DFT results

Formula	Symmetry	Case	Theory	Remark	Substitution energy E$_{sub}$ [eV]
tetragonal Zn$_{4}$AuPd$_{3}$	P4/mmm	point defect $\mathrm{Hg_{Au}}$, 1 in 4	GAM	doubtful: it includes the strain energy of another functional's geometry	0.97
RuAl6	Cmcm	Cr substituting for Ru, 1 in 4	MACE-MPA-0 (machine-learned potential)	-	1.72